First-principles data

Formula; Space group; System; Functional; Remark; ΔE_sub [eV]
Zr6C5; C2/m; Ge_{C} (site 1 of 3), 1-in-15 replacement; PET-MAD-S 1.6 (machine-learned potential); -; 2.57
Zn3S2Se; P3m1; As_{Se}, 1-in-4 replacement; PET-OMat-S (machine-learned potential); -; 1.84
Mg3Zr4; P63/m; Sn substituting for Mg, 1 in 12; r²SCAN+SOC; doubtful: it includes the strain energy of another functional's geometry; -1.15
purple plague (AuAl2); Fm-3m; Ni substituting for Al, 1 in 16; DFT-LDA; doubtful: it includes the strain energy of another functional's geometry; 1.45
Ti5Ge3; P63/mcm; W_{Ti} (8-fold site), 1-in-20 replacement; hybrid DFT (HSE06); -; 1.06
Co4InSe8; F-43m; Bi_{In}, 1-in-4 replacement; DFT (r2SCAN); -; 1.42
Nb3S; C2; Se_{S}, 1-in-8 replacement; DFT (r2SCAN); -; 0.98
NiAs-type titanium monoselenide; -; Y_{Ti}, 1-in-18 replacement; DFT-LDA; doubtful: it includes the strain energy of another functional's geometry; -0.22
ordered In3Se1.5S2.5; R3m; Cd_{In} (next to 4 S), 1-in-12 replacement; PET-OMat-S (machine-learned potential); -; -0.62
Cu3AsS4; I-42m; Mg substituting for Cu (site 1 of 2), 1 in 15; hybrid DFT (HSE06); doubtful: it includes the strain energy of another functional's geometry; -1.14
L12 PdCu3; Pm-3m; Ir_{Pd}, 1-in-8 replacement; hybrid DFT (HSE06); -; 1.32
Cd2HgZnTe4; Amm2; V substituting for Zn, 1 in 4; DFT-LDA; doubtful: it includes the strain energy of another functional's geometry; 1.64
V2MoIr; Fm-3m; Ni_{Ir}, 1-in-8 replacement; hybrid DFT (HSE06); doubtful; -0.40
antiperovskite Ba3SnO; -; Te_{Sn}, 1-in-7 replacement; hybrid DFT (HSE06); -; -0.95
La2Ir4GaSi3; C222; Ca substituting for La, 1 in 6; DFT (PBEsol); -; 0.67
Gd2SnS5; Pbam; Ca_{Gd}, 1-in-8 replacement; DFT (PBEsol); -; 1.47
RbInBiH; R3m; Ge_{Bi}, 1-in-8 replacement; hybrid DFT (HSE06); -; 1.31
ordered PtSe1.2Te0.8; P3m1; Cl_{Se} (site 4 of 6), 1-in-18 replacement; r²SCAN+D3(BJ); -; 0.26
Ca2AlGeP; P-1; Si_{Al}, 1-in-6 replacement; hybrid DFT (HSE06); -; 1.06
Ta3Mo2Rh; P4/mmm; Cr_{Mo}, 1-in-8 replacement; DFT (r2SCAN); -; 0.67
YAgS2; P212121; Br_{S} (site 2 of 2), 1-in-16 replacement; hybrid DFT (HSE06); -; 1.44
L12 FePt3; Pm-3m; Li_{Pt}, 1-in-24 replacement; DFT (PBEsol); not the ground state; -0.44
Ca2MgZn4Ge3; P-4m2; Ag_{Mg}, 1-in-4 replacement; PET-MAD-S 1.6 (machine-learned potential); -; 0.12
Nb3Te4; P63/m; Mg_{Nb}, 1-in-18 replacement; r²SCAN+SOC; doubtful: it includes the strain energy of another functional's geometry; 0.09